According to HSE06 on r²SCAN geometries, an In atom (bonded to 5 O at 2.05 to 2.41 Å) in amorphous InGaZnO4 of low density (4.75 g/cm³) (defect-free, quenched sample 6) (remark: such values missed their lab check, which had only other elements; a learned potential made the glass; the sign means little, as η is near 1) has a ¹¹⁵In quadrupole coupling C_Q (eQV_zz/h) of -272 MHz. According to r²SCAN, an In atom (bonded to 6 O; 2.58 Å from the defect) at interstitial H (charge +1; as a hydroxyl; nearest metals Zn at 2.4 Å, Ga at 2.5 Å, In at 2.6 Å, In at 2.7 Å and In at 2.7 Å) in amorphous oxide with a metal composition of In:Ga:Zn = 2:1:1 (remark: such values missed their lab check, which had only other elements; a learned potential made the glass; the sign means little, as η is near 1) has a ¹¹⁵In quadrupole coupling C_Q (eQV_zz/h) of -222 MHz and a ηQ of 0.98.